DFT results

Calculations on an O atom (bonded to 2 In and 1 Ga; 2.95 Å from the defect) at interstitial H (charge -1; as a hydroxyl; nearest metals In at 2.6 Å, In at 2.6 Å, Ga at 2.7 Å, Ga at 2.8 Å and In at 2.8 Å) in amorphous InGaZnO4 of low density (5.24 g/cm³) with LAK on r²SCAN geometries (remark: such values missed their lab check; a learned potential made the glass; metals trap two of the electrons, and in HSE06 such forms are almost never as stable as charge +1) yield a quadrupole coupling C_Q of ¹⁷O of 3.26 MHz.